Computed values

According to r²SCAN shifted to the HSE06 gap, Gd2Zr2O7 [Fd-3m] has an E_onset (direct absorption, α = 10/μm) of 5.93 eV, a direct optical absorption coefficient α at λ = 589 nm of 0.00 per μm and a η_max of an ideal 0.5 μm thick solar cell (direct transitions only) of 0.0 %.

According to DFT-r2SCAN, V2WOs [Fm-3m] has an unscreened Drude plasma frequency ħω_p of 4.49 eV, a lowest plasmon energy of 14.29 eV, a fraction of incident sunlight absorbed by an opaque specimen of 36 %, a daylight transmittance of a 10 nm film of 14 % and an average interband ε₂ between 800 and 2500 nm of 74.